{"compound": "vanadium palladium silicide V6PdSi", "space_group": "Pm-3", "method": "PET-OMAD-S (machine-learned potential)", "formation enthalpy [eV per atom]": -0.4}
{"compound": "RaMgPH", "space_group": "P3m1", "method": "PET-MAD-S 1.6 (machine-learned potential)", "formation enthalpy [eV per atom]": -0.8}
{"compound": "Sr3OTe2", "space_group": "P-3m1", "method": "DFT-r2SCAN", "formation enthalpy [eV per atom]": -2.1}
{"compound": "spinel Ge3N4", "measured": "Ge3N4 (phase not stated): formation enthalpy -15.1 kcal/mol (298 K)", "method": "RPA@r²SCAN", "formation enthalpy [eV per atom]": 0.0}
{"compound": "ordered AgHgScTe0.5S2.5", "space_group": "P1", "method": "BEEF-vdW", "remark": "doubtful: it includes the strain energy of another functional's geometry", "formation enthalpy [eV per atom]": -0.7}
{"compound": "RbKMgCl4", "space_group": "I4mm", "method": "rSCAN", "formation enthalpy [eV per atom]": -2.2}
{"compound": "AgAuSn", "space_group": "F-43m", "method": "PET-MAD-S 1.6 (machine-learned potential)", "formation enthalpy [eV per atom]": 0.0}
{"compound": "SrLaLiSSe2", "space_group": "Cmcm", "method": "vdW-DF-C09", "remark": "doubtful: it includes the strain energy of another functional's geometry", "formation enthalpy [eV per atom]": -2.0}